First-principles data

Calculations on an In monovacancy in indium phosphide (charge 0, spin 1/2, about Cs symmetry, nucleus: P with 4 In at 2.54 to 2.60 Å, 2.6 Å from the atom with the most spin, mean of 2 alike) with HSE06 (remark: a lower, rearranged state exists; the state is in doubt; the isotropic part lacks core polarization) yield a smallest-magnitude principal value of the ³¹P hyperfine tensor of 154 MHz, a ³¹P A-tensor principal component of second-largest magnitude of 157 MHz and a ³¹P HFC Azz (principal value of largest magnitude) of 205 MHz.
With HSE06, we obtain for a P monovacancy in gallium phosphide (charge -2, spin 1/2, about C2 symmetry, nucleus: P with 4 Ga at 2.35 to 2.56 Å, 2.56 Å from the atom with the most spin, mean of 2 alike) (remark: this charge is never the stable one; the isotropic part lacks core polarization) a smallest-magnitude principal value of the ³¹P hyperfine tensor of 240 MHz, a ³¹P A-tensor principal component of second-largest magnitude of 246 MHz and a ³¹P HFC Azz (principal value of largest magnitude) of 279 MHz.